DFT results

When Cu2MnSiSe4 [Pmn21] is calculated with r²SCAN, the average on-site IFC (Cu) is 63 N/m, the average on-site IFC (Mn) is 92 N/m, the average on-site IFC (Si) is 223 N/m and the average on-site IFC (Se) is 144 N/m.